Simulation summary

crystal & case & theory & remark & EF relative to the VBM (ps = 3×10¹³ cm⁻²) [meV] & EF relative to the VBM (ps = 1×10¹³ cm⁻²) [meV] & EF relative to the VBM (ps = 0.3×10¹³ cm⁻²) [meV] & Fermi energy measured from the conduction band edge at a sheet electron density of 0.3×10¹³ cm⁻² [meV] & Fermi energy measured from the conduction band edge at a sheet electron density of 1×10¹³ cm⁻² [meV] & Fermi energy measured from the conduction band edge at a sheet electron density of 3×10¹³ cm⁻² [meV] \\
\hline
van der Waals stack of 3 MoSe2 monolayers in AbA/BcB/AbA registry & sites lettered from the bottom, anions in capitals, doped by two symmetric gates, carriers at 300 K, atoms held fixed & r²SCAN+rVV10 & not checked against measurements; rough if the carriers fill a light pocket & -67 & -8 & 31 & -74 & -42 & -12 \\
AbA BcB AbA BcB polytype of 4-layer MoS2 & sites lettered from the bottom, anions in capitals, doped by two symmetric gates, carriers at 300 K, atoms held fixed & LDA & not checked against measurements; rough if the carriers fill a light pocket & -96 & -24 & 20 & -70 & -37 & -3 \\
antiparallel WSe2/MoSe2 van der Waals bilayer with stacking sequence AbA/BaB (bottom layer first) & sites lettered from the bottom, anions in capitals, strained to a common lattice, doped by two symmetric gates, carriers at 300 K, atoms held fixed & rev-vdW-DF2 & not checked against measurements; rough if the carriers fill a light pocket & -41 & 6 & 43 & -70 & -37 & -2 \\